{"formula": "amorphous In-Ga-Zn oxide (In:Ga:Zn = 1:1:4)", "case": "Ga atom (with a share of the trapped electrons; neighbours O at 1.81, 1.84 and 1.87 Å; nearest metal In at 2.65 Å; 2.96 Å from the defect) at interstitial H (charge -1; as a hydroxyl; nearest metals Zn at 2.5 Å, Zn at 2.7 Å, Zn at 2.8 Å, Zn at 2.8 Å and Ga at 3.0 Å)", "xc": "r2SCAN ΔSCF", "remark": "not checked against measurements; a learned potential made the glass; metals trap two of the electrons, and in HSE06 such forms are almost never as stable as charge +1; without the cell's charged background, about 0.2 eV higher per unit of positive charge", "Ga 2p core-level binding energy shift relative to the Ga average in the defect-free film [eV]": 0.00}
{"formula": "amorphous In-Ga-Zn oxide (In:Ga:Zn = 1:3:2)", "case": "Ga atom (neighbours O at 1.82, 1.85 and 1.85 Å; H at 1.67 Å; nearest metal Ga at 2.98 Å; 1.67 Å from the defect) at an O vacancy holding one H (charge +1; as H on metal; the missing O was bonded to 3 Ga; nearest metals Ga at 1.8 Å, Ga at 1.8 Å, Ga at 3.3 Å, Ga at 3.4 Å and Ga at 3.4 Å)", "xc": "LAK ΔSCF on r2SCAN geometries", "remark": "not checked against measurements; a learned potential made the glass; without the cell's charged background, about 0.2 eV higher per unit of positive charge", "Ga 2p core-level binding energy shift relative to the Ga average in the defect-free film [eV]": 0.63}
{"formula": "amorphous Ga2O3", "case": "Ga atom (neighbours O at 1.82, 1.84 and 1.88 Å; H at 1.58 Å; nearest metal Ga at 3.03 Å; 1.58 Å from the defect) at an O vacancy holding one H (charge +1; as H on metal; the missing O was bonded to 3 Ga; nearest metals Ga at 1.7 Å, Ga at 1.9 Å, Ga at 2.3 Å, Ga at 3.0 Å and Ga at 3.7 Å)", "xc": "r2SCAN ΔSCF", "remark": "not checked against measurements; a learned potential made the glass; without the cell's charged background, about 0.2 eV higher per unit of positive charge", "Ga 2p core-level binding energy shift relative to the Ga average in the defect-free film [eV]": 0.33}
{"formula": "amorphous InGaZnO4 with an amorphous Al2O3 overlayer", "case": "Ga atom (bonded to 4 O at 1.89 to 2.01 Å and 1 S at 2.24 Å; bonded to the added S; 0.7 Å into the amorphous InGaZnO4 from the interface) at an O vacancy with added S (charge 0; 2.6 Å into the amorphous InGaZnO4 from the interface) in a stack", "xc": "r2SCAN ΔSCF on HSE06 geometries", "remark": "atoms' shifts narrowly missed their lab check; one small model of the interface", "change in the same atom's Ga 2p binding energy on introducing the defect [eV]": 0.09}
{"formula": "amorphous indium gallium zinc oxide with an atomic ratio of In:Ga:Zn = 3:1:1", "case": "Ga atom (with a share of the trapped electrons; neighbours O at 1.84, 1.87 and 1.87 Å; nearest metal In at 2.60 Å; 3.5 Å from the defect) at an O vacancy holding one H (charge -1; as H on metal; the missing O was bonded to 4 In; nearest metals In at 2.2 Å, In at 2.3 Å, In at 2.5 Å, In at 2.6 Å and Ga at 3.5 Å)", "xc": "LAK ΔSCF on r2SCAN geometries", "remark": "not checked against measurements; a learned potential made the glass; it may ionize in a larger cell; metals trap two of the electrons, and in HSE06 such forms are almost never as stable as charge +1; without the cell's charged background, about 0.2 eV higher per unit of positive charge", "Ga 2p core-level binding energy shift relative to the Ga average in the defect-free film [eV]": -0.42}
{"formula": "zinc blende gallium monophosphide", "sg": "F-43m", "case": "Si_Ga–O_P center, charge 0, atom: Ga with 1 O at 1.97 Å and 3 P at 2.33 to 2.45 Å, 2.0 Å from the defect", "xc": "r2SCAN ΔSCF", "remark": "such values missed their lab check, which had only other elements; one k-point can split like atoms by about 0.3 eV", "ΔBE(Ga 2p) vs. defect-free bulk [eV]": 0.39, "initial-state contribution to the Ga 2p core-level shift relative to the perfect crystal [eV]": 0.17, "core-hole screening component of the gallium 2p XPS chemical shift vs. the defect-free crystal [eV]": 0.22}
{"formula": "amorphous indium gallium zinc oxide with an atomic ratio of In:Ga:Zn = 1:4:1", "case": "Ga atom (with a share of the trapped electrons; neighbours O at 1.89, 1.91 and 1.98 Å; nearest metal Ga at 2.52 Å; 1.63 Å from the defect) at an O vacancy (charge 0; the missing O was bonded to 2 Ga and 1 Zn; nearest metals Ga at 1.5 Å, Ga at 1.6 Å, Zn at 2.7 Å, Ga at 3.0 Å and Ga at 3.5 Å)", "xc": "LAK ΔSCF on r2SCAN geometries", "remark": "not checked against measurements; a learned potential made the glass", "Ga 2p core-level binding energy shift relative to the Ga average in the defect-free film [eV]": -0.32}
{"formula": "InGaZnO4 (amorphous, quench rate = 3 K/ps)", "case": "Ga atom (with a share of the trapped electrons; neighbours O at 1.88, 1.93 and 1.94 Å; nearest metal Zn at 2.40 Å; 1.53 Å from the defect) at an O vacancy with one H 3.6 Å away (charge -1; as H on metal; the missing O was bonded to 2 In and 1 Zn; the metals nearest to the vacant site are Zn at 1.4 Å, Ga at 1.5 Å, In at 2.4 Å, Zn at 2.9 Å and Zn at 3.5 Å)", "xc": "r2SCAN ΔSCF", "remark": "not checked against measurements; a learned potential made the glass; metals trap two of the electrons, and in HSE06 such forms are almost never as stable as charge +1; without the cell's charged background, about 0.2 eV higher per unit of positive charge", "Ga 2p core-level binding energy shift relative to the Ga average in the defect-free film [eV]": -0.37}